[r2SCAN] Ti2IrSi5 (C222): resistivity at 300 K = 98.7 μΩ cm
[r2SCAN] intermetallic HfTiWSn (P4mm): resistivity at 300 K = 35.6 μΩ cm
[PBEsol] intermetallic WPt₂Cu (P4/mmm): resistivity at 300 K = 9.9 μΩ cm
[r2SCAN] titanium molybdenum silicide (Ti₂MoSi) (P4₂/mmc) (remark: doubtful): resistivity at 300 K = 97.2 μΩ cm
[PBEsol] titanium tantalum silicide (Ti₃Ta₃Si₄) (Amm2): resistivity at 300 K = 25.2 μΩ cm
[PBEsol] zirconium titanium hafnium nitride (Zr₄TiHfN₆) (P3m1): resistivity at 300 K = 16.4 μΩ cm
[PBEsol] tantalum molybdenum carbide (TaMoC₂) (R3m): resistivity at 300 K = 23.1 μΩ cm
[r2SCAN] ZrV2C2 (Immm), on the lattice of ZrTa2C2: resistivity at 300 K = 28.3 μΩ cm
[r2SCAN] intermetallic PdCu₃ (Cmcm), in the PdZn₃ lattice: resistivity at 300 K = 5.0 μΩ cm
[PBEsol] tantalum nickel arsenide (TaNiAs) (P6̄2m): resistivity at 300 K = 54.7 μΩ cm
[PBEsol] platinum aluminum silicide (PtAl₄Si) (R3̄m): resistivity at 300 K = 14.5 μΩ cm
[r2SCAN] titanium tantalum carbide (TiTaC₂) (P4mm): resistivity at 300 K = 18.3 μΩ cm
[r2SCAN] intermetallic Pd₃Ag (Cmmm): resistivity at 300 K = 8.2 μΩ cm
[r2SCAN] titanium tantalum nitride (TiTaN₂) (Pmmn), in the TiMoN₂ lattice: resistivity at 300 K = 25.9 μΩ cm
[PBEsol] intermetallic Hf₂TaIn (P4/mmm): resistivity at 300 K = 42.1 μΩ cm
[r2SCAN] intermetallic MgAuAgIn (F4̄3m), in the MgIrAgIn lattice: resistivity at 300 K = 5.3 μΩ cm